DFT results

Task: estimate the rVV10 result for AgGaSSe (C2/m, No. 12).
Answer: frequency of the lowest Γ-point optical mode (negative values denote imaginary frequencies) 18.39 cm⁻¹